Task: estimate the r2SCAN+U result for BaMgVF6 (space group P2/m, #10).
Answer: calculated energy gap 3.17 eV

Q: What does r2SCAN+rVV10 give for TbTiTaN4 (space group Pnma, #62)?
A: The density is 8.63 g cm⁻³ and the decomposition energy ΔE_d (compound minus competing phases) is -10 meV per atom.